Calculations on AgSnTeSe in R-3m with HSE06 yield a bandgap calculated with spin–orbit coupling (SOC) of 0.00 eV.
With r²SCAN, we obtain for PtZn2Ge in P63/mmc a bandgap calculated with spin–orbit coupling (SOC) of 0.00 eV.
With HSE06, we obtain for Sr3Ta2O7 in I4/mmm a bandgap calculated with spin–orbit coupling (SOC) of 0.00 eV.
Calculations on Ta2CSe2 in R-3m with HSE06 yield a bandgap calculated with spin–orbit coupling (SOC) of 0.00 eV.
With r²SCAN, we obtain for CaPtAgAl5 in Imm2 a bandgap calculated with spin–orbit coupling (SOC) of 0.00 eV.
With r2SCAN+rVV10, we obtain for CaBiAuSe3 in P21/m a bandgap calculated with spin–orbit coupling (SOC) of 0.00 eV.
Calculations on CaEu2IrO6 in P21/c with r²SCAN yield a bandgap calculated with spin–orbit coupling (SOC) of 0.00 eV.
With HSE06, we obtain for Mg30SnVO32 in P4/mmm a bandgap calculated with spin–orbit coupling (SOC) of 2.96 eV.
With HSE06, we obtain for Zr2Rh5Sb in Pbam a bandgap calculated with spin–orbit coupling (SOC) of 0.00 eV.
With r²SCAN, we obtain for Rb4U3SnO12 in Im-3m a bandgap calculated with spin–orbit coupling (SOC) of 1.00 eV.
Calculations on Hg3Tl in Pm-3m with r²SCAN yield a bandgap calculated with spin–orbit coupling (SOC) of 0.00 eV.
Calculations on La2SiTe in R-3m with HSE06 yield a bandgap calculated with spin–orbit coupling (SOC) of 0.00 eV.